Calculations on the neutral point defect Bi_Sb in Sc2SbBi in R-3m (supercell of 28 atoms) with GGA-PBEsol yield a DOS near E_F (about ±0.4 eV) of 0.226 states/eV per atom.
Calculations on the point defect Zn_Ga in ordered In0.75Ga0.25Bi in P-43m (1 in every 4 substituted) with r²SCAN+SOC yield a DOS near E_F (about ±0.4 eV) of 0.383 states/eV per atom.
Calculations on Ga5N4As in R3m with LDA yield a DOS near E_F (about ±0.4 eV) of 0.103 states/eV per atom.
With LDA, we obtain for 1T-NbS2 a DOS near E_F (about ±0.4 eV) of 0.527 states/eV per atom.
Calculations on Mn substituting for Ti (site 1 of 4) in Ti5Mo3 in Pmm2 (1 in 20) with HISS yield a DOS near E_F (about ±0.4 eV) of 0.851 states/eV per atom.
Calculations on Cr5Te6Se2 in C2/m with r²SCAN+SOC yield a DOS near E_F (about ±0.4 eV) of 0.310 states/eV per atom, a largest single-site spin moment (m_max) of 3.345 μ_B and a largest single-atom μ_orb (magnitude) of 0.025 μ_B.
Calculations on the point defect Sn_Ir in A15 Mo3Ir (1 in every 8 substituted) with r²SCAN+SOC yield a DOS near E_F (about ±0.4 eV) of 0.964 states/eV per atom.
With WC, we obtain for the neutral point defect Ga_Cu (site 2 of 5) in ordered Cu7In0.5Ga0.5 in P4/mmm (supercell of 32 atoms) a DOS near E_F (about ±0.4 eV) of 0.287 states/eV per atom.
With HSE06, we obtain for the neutral point defect Va_Rh in La2RhPtP2 in P3m1 (supercell of 54 atoms) a DOS near E_F (about ±0.4 eV) of 0.260 states/eV per atom.
With r²SCAN, we obtain for the point defect Hf_Zr in ZrNb3Fe8 in R3m (1 in every 4 substituted) a DOS near E_F (about ±0.4 eV) of 0.842 states/eV per atom, a spin polarization around the Fermi energy of 24.48 %, a total spin moment per cell of 66.94 μ_B and a largest single-site spin moment (m_max) of 2.560 μ_B.
With GGA-PBEsol, we obtain for Sc4ZnPt7 in P1 (close pair) a DOS near E_F (about ±0.4 eV) of 0.362 states/eV per atom.
With GGA-PBEsol, we obtain for Ca substituting for Ba (site 2 of 2) in Ba3FeSn2O9 in P-3m1 (1 in 9) a DOS near E_F (about ±0.4 eV) of 0.169 states/eV per atom, a spin polarization around the Fermi energy of 5.29 %, a total spin moment per cell of 12 μ_B and a largest single-site spin moment (m_max) of 3.101 μ_B.
Calculations on a neutral O interstitial in MnPt7 in I4/mmm (32-atom cell) with r²SCAN yield a DOS near E_F (about ±0.4 eV) of 0.935 states/eV per atom, a spin polarization around the Fermi energy of -0.16 % and a largest single-site spin moment (m_max) of 4.204 μ_B.
With SG4, we obtain for Ca6Ti11SbO24 in Cm a DOS near E_F (about ±0.4 eV) of 0.399 states/eV per atom.
Calculations on the neutral point defect Va_C (site 3 of 6) in Hf2WSi3C6 in P3m1 (supercell of 36 atoms) with HSE06 yield a DOS near E_F (about ±0.4 eV) of 0.184 states/eV per atom.
Calculations on BaPd6Ge4 in P-6m2 with optB88-vdW yield a DOS near E_F (about ±0.4 eV) of 0.443 states/eV per atom.
With optB88-vdW, we obtain for the neutral point defect Va_Ge (8-fold site) in BaMg4Ge3 in P4/mmm (supercell of 32 atoms) a DOS near E_F (about ±0.4 eV) of 0.257 states/eV per atom.
With GGA-PBEsol, we obtain for Ti5Co3 in P4/mmm a DOS near E_F (about ±0.4 eV) of 0.979 states/eV per atom, a spin polarization around the Fermi energy of 0.54 % and a largest single-site spin moment (m_max) of 0.450 μ_B.
Calculations on the neutral point defect Va_Al in MgInAl in I4mm (supercell of 27 atoms) with GGA-PBEsol yield a DOS near E_F (about ±0.4 eV) of 0.421 states/eV per atom.
With GGA-PBEsol, we obtain for the point defect S_Te (site 1 of 3) in Pt2Te3 in R-3m (x_S = 4.17%) a DOS near E_F (about ±0.4 eV) of 0.329 states/eV per atom.
Calculations on the point defect Al_Si in LaAg2Si2 in I4/mmm (1 in every 10 substituted) with GGA-PBEsol yield a DOS near E_F (about ±0.4 eV) of 0.287 states/eV per atom.
Calculations on Pd2Au7CuSn6 in Pm with r²SCAN yield a DOS near E_F (about ±0.4 eV) of 0.341 states/eV per atom.
With r²SCAN, we obtain for the neutral point defect Ta_Co (site 1 of 4) in TaNb2MoCo12 in I4mm (supercell of 32 atoms) a DOS near E_F (about ±0.4 eV) of 0.806 states/eV per atom.
Calculations on the point defect Ni_Rh in CsCl-type RhIn (x_Ni = 25%) with WC yield a DOS near E_F (about ±0.4 eV) of 0.569 states/eV per atom.
Calculations on Ca3Zn2Cd2 in Immm with r²SCAN yield a DOS near E_F (about ±0.4 eV) of 0.621 states/eV per atom and a ΔH_mix relative to Ca3Zn4 (Immm) and Ca3Cd4 (Immm) of -0.960 meV per atom.
Calculations on the neutral point defect Va_Nb in Hf3NbCN2 in Imm2 (supercell of 35 atoms) with r²SCAN yield a DOS near E_F (about ±0.4 eV) of 0.446 states/eV per atom.
Calculations on a neutral Mo vacancy in Mo6SnSe8 in R-3 (30-atom cell) with GGA-PBEsol yield a DOS near E_F (about ±0.4 eV) of 0.476 states/eV per atom.
With MS-PBEl, we obtain for Pd5AuAl6 in P2/m a DOS near E_F (about ±0.4 eV) of 0.271 states/eV per atom.
Calculations on the point defect Zr_Y (next to 3 P and 3 Te) in Y8P3Te4Se in R-3m (1 in every 16 substituted) with GGA-PBEsol yield a DOS near E_F (about ±0.4 eV) of 0.370 states/eV per atom.
With HSE06, we obtain for the point defect Hf_Gd in GdNiGa4 in P2_1/m (1 in every 4 substituted) a DOS near E_F (about ±0.4 eV) of 0.244 states/eV per atom, a spin polarization around the Fermi energy of 0.69 %, a total spin moment per cell of 21.28 μ_B and a largest single-site spin moment (m_max) of 7.106 μ_B.
With r²SCAN, we obtain for In2NAs in Pmc2_1 a DOS near E_F (about ±0.4 eV) of 0.068 states/eV per atom.
With r²SCAN, we obtain for Ga substituting for Au (14-fold site) in CaNi4Au8 in C2/m (1 in 16) a DOS near E_F (about ±0.4 eV) of 0.700 states/eV per atom.